Simulation summary

## Ag5(AsO4)Se [P4/nmm]
r2SCAN shifted to the HSE06 gap results
calculated absorption onset relative to the band gap: 0.38 eV
E<sub>onset</sub> (direct absorption, α = 10/μm): 2.85 eV
direct absorption coefficient at 589 nm: 4.1 per μm
ideal solar conversion efficiency of a 0.5 micron thick PV cell without phonon-assisted absorption: 21.3 %

## BiAtCl<sub>2</sub> [C2/m]
r2SCAN+rVV10 shifted to the HSE06 gap results
real part of the refractive index at 589 nm with the electric field 38° off the a axis: 2.22
refractive index along the b axis at 589 nm: 2.70
refractive index n for 589 nm light polarised at 47° to the c axis: 2.73

## AuAsSe [Cm]
r2SCAN+rVV10 results
lightness in the CIE L*a*b* color space: 75
CIELAB red-green coordinate a*: 0.00
b*: 0.00
CIE 1976 a,b chroma: 1

## Co<sub>6</sub>Al<sub>5</sub>Ge [Cmmm]
r²SCAN results
single-crystal elastic constant C44: 149 GPa
single-crystal elastic constant C55: 148 GPa
single-crystal elastic constant C66: 99.8 GPa